First-principles data

AlInN<sub>4</sub>Y<sub>2</sub> (P3m1), (11-20)-oriented surface, 9.0 Å slab by RPBE → ionization energy 3.33 eV
BiSbTe<sub>3</sub>, neutral vacant Te site (Va<sub>Te</sub>) (next to 1 Bi and 2 Sb) in a sheet, supercell of 20 atoms by DFT-LDA (remark: doubtful) → ionization energy 4.85 eV